Calculated properties

PbCd₂SeTe₂ in Cm was studied in PBEsol, where its lowest zone-center optical phonon frequency (negative if imaginary) equals 20.72 cm-1.
Within PBEsol, RbAgS₃ in C2/c is found to have a lowest zone-center optical phonon frequency (negative if imaginary) of 33.50 cm-1.
Within EAM (force field), Co₂Ni₇ in P3̄1m is found to have a lowest zone-center optical phonon frequency (negative if imaginary) of 121.1 cm-1.
Within PBEsol, Nb₂TiMoC₄ in I4̄m2 is found to have a lowest zone-center optical phonon frequency (negative if imaginary) of 171.4 cm-1.